DFT results

Compound & Symmetry & Functional & Reflectance at 450 nm [%] & Reflectance at 550 nm [%] & Reflectance at 633 nm [%] & Reflectance at 650 nm [%] \\
\hline
MgHfAgIn & P4mm & r²SCAN & 57 & 56 & 58 & 57 \\
TiGeAs & P4/nmm & r²SCAN & 56 & 50 & 48 & 48 \\